{"compound": "In2GaPSb2", "space_group": "I-4m2, No. 119", "method": "PBEsol", "lowest Γ-point phonon frequency excluding acoustic modes (imaginary reported as negative) [cm-1]": 42.34}
{"compound": "intermetallic V3Pd4", "space_group": "P6/mmm, No. 191", "system": "neutral Pd on the vanadium site, 28-atom simulation cell, Pd-rich chemical potentials", "method": "PBEsol", "formation energy [eV]": -0.03}
{"compound": "intermetallic Sc3Pd2Zn3", "space_group": "P-62m, No. 189", "method": "BEEF-vdW", "D(E) averaged from about 0.4 eV below to about 0.4 eV above EF [states/eV per atom]": 0.696}
{"compound": "ZrCuGeAs", "space_group": "P4/nmm, No. 129", "system": "substitutional Zn on the Cu site, 1/8 substitution", "method": "PBEsol", "remark": "doubtful", "substitutional energy [eV]": 0.56}
{"compound": "Ca6NiAs2", "space_group": "P-62m", "system": "(10-10) surface, 13.6 Å film", "method": "PBEsol", "γ_surf [J/m2]": 0.52}
{"compound": "intermetallic Ta2WMo2", "space_group": "Fmm2, No. 42", "system": "(010) surface, t_film = 6.8 Å", "method": "PET-MAD-S 1.6 (machine-learned potential)", "γ_surf [J/m2]": 2.86}
{"compound": "intermetallic Au5Cu6Zn", "space_group": "Immm, No. 71", "method": "HSE06", "remark": "doubtful: it includes the strain energy of another functional's geometry", "formation energy from the elements [eV atom⁻¹]": -0.10}
{"compound": "calcium iron nitride Ca3FeN3", "space_group": "Cmcm, No. 63", "system": "(001) surface, t_film = 9.9 Å", "method": "r2SCAN", "magnetic moment [μB/atom]": 0.43}
{"compound": "magnesium cadmium sulfide Mg2Cd3S5", "space_group": "Imm2, No. 44", "system": "(010) surface, t_film = 10.2 Å", "method": "r2SCAN", "γ_surf [J/m2]": 0.63}
{"compound": "intermetallic Rh3Al4", "space_group": "R-3m, No. 166", "system": "(0001) surface, t_film = 6.7 Å", "method": "WC", "D(E) averaged from about 0.2 eV below to about 0.2 eV above EF [states/eV per atom]": 0.506}
{"compound": "YScO4", "space_group": "Cm", "system": "(010) surface, 8.9 Å film", "method": "HSE06", "mean NN distance [Å]": 1.878, "film thickness measured between the outermost atomic centers [Å]": 7.307, "minimum distance between any two atoms [Å]": 1.429}
{"compound": "BaCuSn", "space_group": "P-6m2", "system": "neutral Cu-on-Sn antisite, 24-atom cell, from the pure elements", "method": "r2SCAN+SOC", "remark": "doubtful: it includes the strain energy of another functional's geometry", "formation energy [eV]": 1.72}
{"compound": "strontium platinum antimonide SrPtSb", "space_group": "P-6m2, No. 187", "system": "(11-20) surface, t_film = 9.0 Å", "method": "HSE06", "D(E) averaged from about 0.2 eV below to about 0.2 eV above EF [states/eV per atom]": 0.549}
{"compound": "intermetallic LaGaAl3", "space_group": "I4mm, No. 107", "method": "PET-OMAD-S (machine-learned potential)", "average volume per atom [Å^3/atom]": 20.0}
{"compound": "strontium tin selenide SrSn2Se3", "space_group": "P-3m1, No. 164", "system": "(10-10) surface, t_film = 14.8 Å", "method": "WC", "remark": "doubtful: it includes the strain energy of another functional's geometry", "γ_surf [J/m2]": 0.46}
{"compound": "GeAs2Te4", "space_group": "R-3m, No. 166", "method": "HISS", "computed largest energy gap near the Fermi level [eV]": 0.564, "computed highest occupied to lowest unoccupied eigenvalue gap [eV]": 0.564}
{"compound": "intermetallic Pd3Ni", "space_group": "P4/mmm, No. 123", "method": "r2SCAN", "a [Å]": 2.749, "lattice constant c [Å]": 7.384}
{"compound": "vanadium zinc nitride V2ZnN", "space_group": "P63/mmc, No. 194", "system": "(10-10) surface, t_film = 9.9 Å", "method": "r2SCAN", "D(E) averaged from about 0.2 eV below to about 0.2 eV above EF [states/eV per atom]": 0.564}
{"compound": "intermetallic FeIrCo4", "space_group": "Pmmm, No. 47", "system": "(110) surface, t_film = 4.1 Å", "method": "PBEsol", "remark": "not the ground state", "mean NN distance [Å]": 2.410, "film thickness measured between the outermost atomic centers [Å]": 2.038, "minimum distance between any two atoms [Å]": 2.391}
{"compound": "ScAu4", "space_group": "I4/m", "system": "(001) surface, 6.0 Å film", "method": "r2SCAN+SOC", "workfunction [eV]": 4.29}
{"compound": "intermetallic Hf3Zr3NiBi2", "space_group": "P31m, No. 157", "method": "r2SCAN", "a [Å]": 7.808, "lattice constant c [Å]": 3.705}
{"compound": "silver antimonide AgSb", "space_group": "P21/m, No. 11", "method": "PBEsol", "D(E) averaged from about 0.4 eV below to about 0.4 eV above EF [states/eV per atom]": 0.437}
{"compound": "Mg2Zn5FeSe4Te4", "space_group": "P3m1, No. 156", "system": "dopants on mutually distant sites", "method": "LDA", "cell spin magnetic moment [μ_B]": 8.001, "highest spin moment of any atom [μ_B]": 3.127}
{"compound": "K2NiF6", "space_group": "Fm-3m", "method": "PBEsol+U", "average volume per atom [Å^3/atom]": 14.6}
{"compound": "intermetallic AgAu3Sn", "space_group": "C2/c, No. 15", "system": "neutral Ag vacancy, 30 atoms per supercell, pure elements as reference", "method": "r2SCAN", "remark": "doubtful: this method may have relaxed the cell to another structure than the given one", "formation energy [eV]": 0.34}
{"compound": "strontium calcium mercury phosphide SrCaHgP2", "space_group": "Cmc21, No. 36", "system": "substitutional Y on the Sr site, 1/6 substitution", "method": "r2SCAN", "a [Å]": 4.249, "b-axis lattice constant [Å]": 16.67, "lattice constant c [Å]": 6.959, "⟨dNN⟩ (dopant site, 5-fold coordination) [Å]": 2.913, "relative variation of the volume per atom [%]": -0.883}
{"compound": "FeCoSi", "space_group": "P-62m", "method": "PET-OMat-S (machine-learned potential)", "formation energy from the elements [eV atom⁻¹]": -0.37}
{"compound": "titanium tantalum niobium carbide TiTa3Nb2C3", "space_group": "P3m1, No. 156", "system": "neutral Ta on the Nb site (site 1 of 2), 36 atoms per supercell, pure elements as reference", "method": "r2SCAN+D3(BJ)-ATM", "formation energy [eV]": -0.18}
{"compound": "Ag3AsO4", "space_group": "P-43n, No. 218", "method": "rev-vdW-DF2", "D(E) averaged from about 0.4 eV below to about 0.4 eV above EF [states/eV per atom]": 0.316}
{"compound": "rubidium lithium cobalt chloride Rb2LiCoCl6", "space_group": "P-3m1, No. 164", "method": "PET-OMat-S (machine-learned potential)", "bulk elastic modulus [GPa]": 10}
{"compound": "CrB-type SrGe", "system": "(001) surface, t_film = 10.3 Å", "method": "HSE06", "remark": "doubtful: it includes the strain energy of another functional's geometry", "γ_surf [J/m2]": 0.62}
{"compound": "Mg12B23C", "space_group": "C2", "system": "middle pair", "method": "PBEsol", "remark": "doubtful", "energy change ΔE on forming the pair from isolated defects [eV]": -0.001}